Simulation summary

Within r2SCAN meta-GGA, Sc6ZnTe2 (P-62m) is found to have a shear modulus of 48.2 GPa, a Young's modulus of 119 GPa, a Poisson ratio of 0.23, a density of 4.88 g/cm³, a hydrostatic bulk modulus of 72.8 GPa and a universal anisotropy index of 0.24.
Within r2SCAN+rVV10, damaraite (Pb₃O₂(OH)Cl) is found to have a bulk over shear modulus of 2.37, a longitudinal sound speed of 2.58 km/s, a transverse sound speed of 1.34 km/s, a mean sound speed of 1.50 km/s, a Debye temperature of 168 K and a minimum lattice thermal conductivity of 0.42 W/(m K).
the manganese tantalum telluride MnTaTe₄ (P3̄m1) was studied in r2SCAN+rVV10, where its states at Fermi level with spin-orbit coupling equals 0.47 per eV per atom.
Within r2SCAN meta-GGA, the copper aluminum silicide Cu₁₄AlSi (Amm2) is found to have a nearest neighbours (Cu–Cu) of 2.51 Å, a nearest neighbours (Cu–Si) of 2.52 Å and a nearest neighbours (Cu–Al) of 2.53 Å.
C₁₃H₁₄FNO₂S₂Si (P1̄) was studied in r2SCAN+rVV10 shifted to the HSE06 gap, where its refractive index at 589 nm (at 42° from b) equals 1.60, its refractive index at 589 nm (at 14° from a) equals 1.89 and its refractive index at 589 nm (at 34° from c) equals 1.98.
Within r2SCAN meta-GGA, intermetallic Co₈Sn (I4/mmm) is found to have a states at Fermi level with spin-orbit coupling of 0.56 per eV per atom.
intermetallic La₇Co₂Zn₂ (Cmmm) was studied in r2SCAN meta-GGA, where its states at the Fermi level equals 1.14 per eV per atom.
Within r2SCAN meta-GGA, the strontium magnesium gold silicide SrMgAu₂Si (I4̄m2) is found to have a quadrupole coupling size (Mg) of 4.03 MHz and a highest NQR line (Mg) of 1.21 MHz.